Simulation summary

hybrid DFT (HSE06) run on Cu2CoBr4(101) [#121], 14.8 Å film finished: net moment = 0.43 μB/atom
DFT (PBEsol) run on V5MoFe4 [#123] finished: net moment = 0.24 μB/atom